DFT results

Crystal	Symmetry	Case	Theory	Average distance between Ag and its 12 nearest neighbours [angstrom]
FeNiZn4CdAg	Pmmm	(1,1) superlattice	DFT (PBEsol)	2.681